HSE06 hybrid DFT gives MgBON [Pca2$_{1}$, No. 29] a magnetization M of 0.0 μ_B/atom.
AMSET (on r2SCAN's bands) predicts that CaBiSe$_{2}$Br [C2/m, No. 12] has a μ$_{e}$ in the photodiode of 12.4 cm²/(V s) and a photodiode hole mobility μ$_{h}$ of 2.0 cm²/(V s).
r2SCAN+rVV10 gives the (100) surface of HgTeSe2 [C2/m] a surface energy σ of 0.3 J m⁻².
r2SCAN, from the Fermi surface predicts that D019 YAl3 [P63/mmc] has an average plasma frequency of 4.41 eV.